Simulation summary

Task: estimate the HSE result for Al2 Ga1 In1 Mn4 (P4/mmm) (1 + 1 superlattice).
Answer: density of states within about 0.4 eV of the Fermi energy 0.394 states/eV per atom, spin polarization P close to the Fermi level -46.71 % and maximum spin magnetic moment on a single atom 3.646 μ_B

Q: What does GGA-PBEsol give for Ba2 F1 H1 I2 (P2₁/m) (2 + 2 superlattice)?
A: The V/N is 27.5 A^3/atom.